Computed values

Compound & Symmetry & System & Theory & Remark & Result \\
\hline
CuMnSnSe₄ & No. 74 & neutral point defect Sn_Mn, 28 atoms per supercell & PBEsol+DMFT & - & largest long-lived d-shell local moment in the paramagnetic state 4.192 μ_B; largest equal-time local magnetic moment of any d shell 4.270 μ_B \\
TaRuCoAl & No. 216 & point defect Ni_Co, 1/8 substitution & r2SCAN & doubtful & ΔE_sub 0.18 eV \\
Fe₄Pt₄Ni₅ & No. 2 & - & PBEsol+DMFT & - & largest long-lived d-shell local moment in the paramagnetic state 2.684 μ_B; largest equal-time local magnetic moment of any d shell 2.874 μ_B \\
Sc₃RuAg₂ & - & film, in (110) orientation,, ~9 Å thick, indexed on the ordered crystal's axes, outermost Ag replaced by Mg & HSE06 & - & calculated energy band gap 0.00 eV \\